DFT results

Compound & Symmetry & System & Functional & Remark & Result \\
\hline
orthorhombic La2IrPd & Amm2, #38 & - & hybrid DFT (HSE06) & - & atomic volume 24.6 Å³ per atom \\
FePd4Au & Pmmm & - & DFT-PBEsol & - & atomic volume 14.6 Å³ per atom \\
Ba2Sr2Zn4Si3Ge & I4mm & - & DFT-PBEsol & - & enthalpy of formation -0.42 eV per atom \\
rhombohedral Rb4STe & R-3m, #166 & - & PET-OMat-S (machine-learned potential) & - & bulk modulus B 13 GPa \\
cubic LiHfIrGe & F-43m, #216 & - & DFT (r2SCAN) & - & static ε_r 25.9 \\
monoclinic Sc2SiGe & Pm, #6 & - & DFT (r2SCAN) & - & N(E) within ~0.4 eV of E_F 0.479 states/eV per atom; highest Γ-point phonon frequency of the simulation cell 352.2 1/cm; alloy formation enthalpy from the Cmcm parent compounds ScSi and ScGe 8.205 meV/atom \\
tetragonal SrNbNO2 & I4cm, #108 & +1% strain applied along the [110] axis & SevenNet-l3i5+D3(BJ) (machine-learned potential) & - & elastic strain energy 0.895 meV/atom; stress along the uniaxial loading direction (positive for tension) 2.135 GPa \\
Cs4Cu3Ag & Pmm2 & - & BEEF-vdW & - & enthalpy of formation 0.14 eV per atom \\
BaCu3O4 & Cmmm & +3% biaxial strain in the (010) plane & hybrid DFT (HSE06) & doubtful & calculated electronic band gap 2.64 eV \\
Li2CuAs & P63/mmc & - & DFT (r2SCAN) & - & atomic volume 14.8 Å³ per atom \\
tetragonal Ti5MoCo4 & P4/mmm, #123 & biaxial ε_∥ = +1.5%, (110) plane & DFT (r2SCAN) & - & ε_zz (z normal to the (110) plane) -1.575 % \\
tetragonal AuB & I4/mmm, #139 & lattice fixed to that of PtB & hybrid DFT (HSE06) & - & calculated electronic band gap 0.00 eV \\
trigonal GaPbIO6 & P312, #149 & - & r2SCAN+rVV10 & - & atomic volume 13.7 Å³ per atom \\
CaZn2Al2 & Fmmm & - & hybrid DFT (HSE06) & - & calculated electronic band gap 0.00 eV \\
monoclinic Nb5Ga & P2/m, #10 & -0.75% strain applied along the [100] axis & MACE-MPA-0 (machine-learned potential) & - & elastic strain energy 0.363 meV/atom; stress along the uniaxial loading direction (positive for tension) -0.869 GPa \\
Cs2NaTaSe4 & I-42m & - & r2SCANh & - & calculated smallest direct gap 2.999 eV \\